Crystal; Space group; System; Method; Result
CdSb2O6; P-31m; at 600 K; r2SCAN; "lattice thermal conductivity (a) 5.5 W/(m K); lattice thermal conductivity (b) 5.5 W/(m K); lattice thermal conductivity (c) 2.8 W/(m K)"
monoclinic Sn₅O₆; P2₁/c, #14; at a temperature of 300 K; r2SCAN+rVV10; "lattice thermal conductivity (a) 1.5 W/(m K); lattice thermal conductivity (b) 4.8 W/(m K); lattice thermal conductivity (c) 6.3 W/(m K)"
tetragonal CoMnTeO₆; P4₂nm, #102; at a temperature of 600 K; r2SCAN+U; "lattice thermal conductivity (a) 9.8 W/(m K); lattice thermal conductivity (b) 9.8 W/(m K); lattice thermal conductivity (c) 11 W/(m K)"
orthorhombic Ba₅TeSe₄; Immm, #71; at a temperature of 600 K; r2SCAN+rVV10; "lattice thermal conductivity 2.3 W/(m K); isotopically pure lattice thermal conductivity 2.3 W/(m K); lattice thermal conductivity in 100 nm grains 1.8 W/(m K); lattice thermal diffusivity 2.1 mm²/s; isochoric heat capacity 1.10 MJ/(m³ K); heat capacity weighted anharmonic linewidth percent of frequency 3.2"
CdI2-type silicon disulfide; P3̄m1, #164; at a temperature of 300 K; r2SCAN+rVV10; "lattice thermal conductivity 25 W/(m K); isotopically pure lattice thermal conductivity 25 W/(m K); lattice thermal conductivity in 100 nm grains 16 W/(m K); lattice thermal diffusivity 13 mm²/s; isochoric heat capacity 1.88 MJ/(m³ K); heat capacity weighted anharmonic linewidth percent of frequency 1.0"
Ca2LaTaN4; Pmn21; at 300 K; r2SCAN; "lattice thermal conductivity (a) 10 W/(m K); lattice thermal conductivity (b) 6.5 W/(m K); lattice thermal conductivity (c) 12 W/(m K)"
orthorhombic BaMgSn; Pnma, #62; at a temperature of 300 K; r2SCAN; "lattice thermal conductivity (a) 2.4 W/(m K); lattice thermal conductivity (b) 2.7 W/(m K); lattice thermal conductivity (c) 1.8 W/(m K)"
CuMg2InSe4; Cm; at 300 K; r2SCAN+rVV10; "lattice thermal conductivity 4.0 W/(m K); isotopically pure lattice thermal conductivity 4.1 W/(m K); lattice thermal conductivity in 100 nm grains 2.4 W/(m K); lattice thermal diffusivity 2.6 mm²/s; isochoric heat capacity 1.55 MJ/(m³ K); heat capacity weighted anharmonic linewidth percent of frequency 2.3"